First-principles data

When a 2D slab of MoS4W is calculated with GGA-PBEsol, the mean in-plane stiffness (2D Young's modulus) is 141.0 N/m.